Computed values

Si hopping along O-Si⁴⁺-O at a Si(110)/SiO2 interface, model A (around 8: Si-O-Si 129° and 153°) at +3.2% strain | HSE06 (VASP, on a learned potential's structure, mesh: 2) | activation barrier Ea for the diffusion jump 0.59 eV